First-principles data

Within DFT-LDA, an AgLaP₂Se₆ monolayer with the CuInP₂S₆ prototype structure (polarization down, relaxed from polar initial positions) (remark: the same calculation in r2SCAN+rVV10 missed its lab check) is found to have a mobile-cation height above the midplane of 0.808 angstrom.